First-principles data

Task: estimate the r²SCAN+rVV10 on r²SCAN geometries result for Mn dissolved interstitially in amorphous silicon nitride SiN:H with 20% H (in the 0 charge state, mean over the most stable site of each cell) (remark: not checked against measurements; the glass is a bond-switching model; the guest binds to a flaw of the glass in some cells).
Answer: E$_{sol}$ (ref. bulk Mn) 0.32 eV and E$_{sol}$ (ref. free Mn atom) -3.14 eV

Q: What does r²SCAN with half a core hole give for an O atom (neighbours Ga at 1.91 Å (which has 4 O), Zn at 1.96 Å (4 O), In at 2.24 Å (6 O), In at 2.33 Å (6 O); 2.3 Å from the defect) at an O vacancy (charge +2; the missing O was bonded to 1 In and 2 Ga; nearest metals In at 2.0 Å, Ga at 2.6 Å, Ga at 2.7 Å, Zn at 3.1 Å and Zn at 3.3 Å) in In-Ga-Zn oxide (amorphous, 2:1:1 metal atomic ratio) (spectrum broadened by 1 eV, photon energies calibrated using the experimental ZnO peak) (remark: such values missed their lab check; a learned potential made the glass)?
A: The O K-edge onset energy (σ = 0.25 Mb) is 531.23 eV, the center of gravity of the O K-edge absorption from 528 to 548 eV is 538.83 eV, the O K-edge XANES peak energy (peak 1 of 5) is 533.8 eV, the O K-edge XAS peak position (peak 2 of 5) is 535.9 eV, the energy position of peak 3 of 5 in the O K-edge absorption spectrum is 538.6 eV and the E$_{peak}$ (O K-edge XAS, peak 4 of 5) is 541.3 eV.

Task: estimate the CCSD(T)//ωB97X-D3(BJ) result for the gas-phase dissociative ionization e⁻ + CoCl2(NHMe2) → CoCl(NHMe2) + Cl⁺ + 2 e⁻ (remark: not checked against measurements).
Answer: E$_{th}$ (thermochemical, 0 K) 16.68 eV

Q: What does HSE06 give for a Ga atom (bonded to 1 H at 1.82 Å and 4 N at 1.98 to 2.06 Å; bonded to the added H; 3.4 Å into the GaN from the interface at the Ga face (0001) of GaN) at interstitial H (charge -1; 2.7 Å into the GaN from the interface at the Ga face (0001) of GaN) in a stack of Al$_{2}$O$_{3}$/GaN(0001) (remark: one small model of the interface; the glass has partly ordered)?
A: The ground-state IAO charge of Ga is 0.81 e.

Task: estimate the r²SCAN+rVV10 result for CF2 adsorbed on Ge(111), with one H on each top Ge atom (coverage 0.80 per nm², intact) (remark: at best metastable, as a reacted form is lower in r2SCAN+rVV10).
Answer: minimum C-H distance between adsorbate C and surface H 1.25 Å and largest change in C–F bond distance upon adsorption 0.033 Å

Task: estimate the rev-vdW-DF2 on r²SCAN+rVV10 geometries result for the reaction Si-N + HCl → Si-Cl + H-N of one molecule with one Si-N bond in amorphous Hf$_{2}$Si$_{2}$O$_{5}$N$_{2}$ network (search over bonds of this kind, lowest result) (remark: barely checked against measurements; a learned potential made the glass; probably about 0.2 eV too low, to judge by coupled cluster on molecules; the search is unsure in glasses with a metal; the molecule may have easier ways to react; the attacked bond doesn't fully break).
Answer: transition-state energy relative to the gas-phase molecule and pristine glass 0.90 eV

Q: What does transition-state theory with Eckart tunneling on PW6B95-D3(BJ)//ωB97X-D3(BJ) give for the gas-phase protolysis NbCp(CO)4 + HI → NbI(CO)4 + CpH (remark: the same calculation in ωB97M-V missed its lab check on rates)?
A: The log10 of the high-pressure-limit rate constant (cm³ molecule⁻¹ s⁻¹) at 100 °C is -30.9, the log10 of the high-pressure-limit rate constant (cm³ molecule⁻¹ s⁻¹) at 200 °C is -27.4, the log10 of the high-pressure-limit rate constant (cm³ molecule⁻¹ s⁻¹) at 300 °C is -25.0 and the log10 of the high-pressure-limit rate constant (cm³ molecule⁻¹ s⁻¹) at 400 °C is -23.4.

Task: estimate the HISS result for H interstitial in amorphous In-Ta-O (In:Ta = 5:1) (site average) (remark: a learned potential made the glass; not checked against measurements; in r2SCAN it would probably ionise first at most sites).
Answer: lowest single-jump barrier, M–H → M′–H, charge -1 1.11 eV

Q: What does HSEsol give for a zinc-on-tin substitution adjacent to an antimony-on-tin substitution in rutile SnO$_{2}$ (P4$_{2}$/mnm) (charge-state-specific ground-state geometry) (remark: the supercell may bias an open shell's anisotropy; not checked against measurements)?
A: The algebraically smallest eigenvalue of P$_{ij}$, the elastic dipole tensor, in the +1 charge state with E$_{F}$ at the valence-band edge (positive if the crystal expands) is -1.8 eV, the elastic dipole tensor, middle principal component, q = +1, E$_{F}$ at VBM, positive if the defect expands the lattice is -1.3 eV and the largest eigenvalue of the defect force-dipole tensor at charge +1, with the Fermi level at the valence band edge (positive when the defect expands the lattice) is -0.6 eV.

Q: What does HSE06-D3(BJ)//r²SCAN+rVV10 give for the etch step CH3F(g) → CH3 (on 1 O) + F (on 1 Ge) (CH3F breaking its C-F bond) on clean rutile-type GeO$_{2}$(110) (1.07 nm² slab model) (remark: not checked against measurements; sensitive to the slab's thickness)?
A: The reactant adsorption energy (negative if bound) is -0.70 eV and the ΔE$_{rxn}$ from isolated reactants to product is -1.91 eV.

Task: estimate the LAK + Landauer transport result for Zn substituting for Ni at the Σ3 (111)[1-10] symmetric tilt grain boundary in CsCl-type NiAl (1.76 solute atoms per nm²) (remark: the same calculation in r2SCAN missed its lab check on pure metals' clean boundaries; may not be converged).
Answer: excess specific resistance relative to the clean boundary 0.038 fΩ m², resistance-area product 0.756 fΩ m², mean electron reflectance 44.9 % and specific Landauer conductance (per unit area) 0.5943 ×10¹⁵ S/m²

Task: estimate the r²SCAN ΔSCF result for As on Si's site next to a vacancy of Si in 4H-SiC (P63mc) (4H polytype, charge -3, on the Si site with 4 C at 1.88 to 1.89 Å and the Si site with 4 C at 1.89 to 1.90 Å, atom: C with 2 Si at 1.79 Å and 1 As at 1.82 Å, 1.8 Å from the defect) (remark: such values missed their lab check).
Answer: C 1s XPS chemical shift vs. the equivalent site in the defect-free crystal -2.08 eV, C 1s core-level binding energy shift relative to the average over C sites in the perfect crystal -2.10 eV, initial-state component of the carbon 1s XPS chemical shift, referenced to the same crystallographic site in the defect-free host -1.85 eV and final-state contribution to the C 1s core-level shift relative to the same site in the perfect crystal -0.23 eV